SrTi2Nb2O6 (space group P4/mmm)
functional: HSE06
formation energy: -2.72 eV atom⁻¹

Rb₂Ga₂B₂P₄O₁₆(OH)₂ (space group P1̄, #2)
functional: r2SCAN
formation energy: -2.31 eV atom⁻¹

La3Ga (space group Pm-3m)
functional: PBEsol
formation energy: -0.29 eV atom⁻¹

Ag₄TeSe₅ (space group I4/m, #87)
functional: r2SCAN
formation energy: -0.08 eV atom⁻¹

W₃Si₄ (space group I4mm, #107)
functional: r2SCAN
formation energy: 0.15 eV atom⁻¹

Sr₃Ga₃Ge₂TaO₁₄ (space group P321, #150)
functional: r2SCAN
formation energy: -2.60 eV atom⁻¹

BaW₂O₆ (space group Cmcm, #63)
functional: HSEsol
formation energy: -2.43 eV atom⁻¹

NdLuO3 (space group Pnma)
functional: r²SCAN+rVV10
formation energy: -3.80 eV atom⁻¹

MgScAlO₄ (space group P2/m, #10)
functional: HSE06
formation energy: -3.25 eV atom⁻¹

Ba₂₄Zr₅WO₃₆ (space group P3̄, #147)
functional: HSEsol
formation energy: -2.93 eV atom⁻¹

C15 HfFe₂ (space group Fd3̄m, #227)
functional: r2SCAN
formation energy: -0.26 eV atom⁻¹

Ba7TiTa16O48 (space group P-31m)
functional: r²SCANh
formation energy: -3.22 eV atom⁻¹